Calculated properties

formula & space group & method & result \\
\hline
Rh2Al9 & P2_1/c, no. 14 & rev-vdW-DF2 & minimum Al-Al distance 2.744 angstrom; nearest Al–Rh separation 2.459 angstrom \\
V4Al23 & P6_3/mmc, no. 194 & rev-vdW-DF2 & minimum Al-Al distance 2.728 angstrom; nearest Al–V separation 2.524 angstrom; minimum V-V distance 2.639 angstrom \\
delta-Ni2Al3 & P-3m1 & rev-vdW-DF2 & minimum Al-Al distance 2.736 angstrom; nearest Al–Ni separation 2.432 angstrom; minimum Ni-Ni distance 2.735 angstrom \\
Σ77 (8-23)[11-2] symmetric tilt grain boundary in CsCl-type RuAl & - & r2SCAN & minimum Al-Al distance 2.52 angstrom; shortest Al-Ru contact 2.38 angstrom; minimum Ru-Ru distance 2.29 angstrom \\